{"formula": "cyclo[CH2CHCHCHCHCH] adsorbed on Ru(0001) precovered with 3.9 CO per nm²", "case": "A = 1.02 nm²", "xc": "rev-vdW-DF2", "minimum adsorbate–surface C–Ru distance [Å]": 2.16, "max. C-C bond length (adsorbate) [Å]": 1.51}